formula & symmetry & system & functional & result \\
\hline
(112) orthorhombic NbNiSi surface & Cmcm & - & r2SCAN & surface energy 2.57 J/m² \\
(105) tetragonal MgCo2Ge2 surface & I4/mmm & no spin & r2SCAN & surface energy 1.13 J/m² \\
triclinic IrMo3Te5 & P-1 & - & r2SCAN+rVV10 & formation energy -0.28 eV per atom \\
(011) orthorhombic InSn3Sb surface & Imma & - & r2SCAN+rVV10 & work function 4.28 eV \\
ScNiCuGa & F-43m & - & revTPSS & shear modulus 44 GPa; Young's modulus 120 GPa \\
rhombohedral NiGaO3 & R3m & - & r2SCAN+U & magnetic moment 0.20 μB per atom \\
trigonal NaMnCuAsTe & P3m1 & - & r2SCAN & magnetic moment 0.82 μB per atom \\
CrRhSn2 & P-3m1 & - & r2SCAN & volume 20.6 Å³ per atom \\